Within GGA-PBEsol, C5 Mo3 V1 W1 [Amm2] (under uniaxial strain of -2% in the [001] direction) is found to have an electronic density of states near the Fermi level (within about 0.2 eV) of 0.371 states/eV per atom, an elastic strain energy of 6.595 meV/atom and a σ_uniaxial (tensile > 0) of -10.12 GPa. Within vdW-DF-C09, trigonal BaSi2 [P-3m1] (+1.6% uniaxial strain along [11-20]) is found to have an electronic density of states near the Fermi level (within about 0.2 eV) of 0.342 states/eV per atom, a ⟨v_F⟩ of 5.817 10⁵ m/s, an elastic strain energy of 1.717 meV/atom and a σ_uniaxial (tensile > 0) of 1.194 GPa. Cd1 Sr5 [P4/mmm] was studied in GGA-PBEsol, where its electronic density of states near the Fermi level (within about 0.2 eV) equals 1.186 states/eV per atom, its Voigt–Reuss–Hill shear modulus equals 8.12 GPa, its isotropic Young's modulus in the Voigt–Reuss–Hill (VRH) scheme equals 20.71 GPa, its C11 equals 29.26 GPa, its C12 equals 6.19 GPa and its C13 equals 12.87 GPa. In2SnGeS4 [P2/m] was studied in r²SCAN, where its electronic density of states near the Fermi level (within about 0.2 eV) equals 0.388 states/eV per atom. Within MS-B86bl, Ga1 Re5 [Cmmm] is found to have an electronic density of states near the Fermi level (within about 0.2 eV) of 0.941 states/eV per atom. Within HSE, Ga4 Pd2 Sc1 [R-3m] (under uniaxial strain of +1% in the [11-20] direction) is found to have an electronic density of states near the Fermi level (within about 0.2 eV) of 0.268 states/eV per atom, an elastic strain energy of 0.504 meV/atom and a σ_uniaxial (tensile > 0) of 1.045 GPa. Ni2FeGaN [P4/mmm] was studied in r²SCAN, where its electronic density of states near the Fermi level (within about 0.2 eV) equals 0.225 states/eV per atom, its spin polarization near the Fermi level equals 9.51 %, its Voigt–Reuss–Hill shear modulus equals 85.30 GPa, its isotropic Young's modulus in the Voigt–Reuss–Hill (VRH) scheme equals 223.9 GPa, its C11 equals 352.3 GPa and its C12 equals 129.0 GPa. Fe3 Ni2 Pt1 [P3m1] (lattice fixed to that of Ru3PtNi2) was studied in GGA-PBEsol, where its electronic density of states near the Fermi level (within about 0.2 eV) equals 1.387 states/eV per atom, its spin polarization near the Fermi level equals -73.40 %, its largest atomic spin magnetic moment equals 2.762 μ_B and its M_orb for the most magnetic atomic species equals 0.080 μ_B.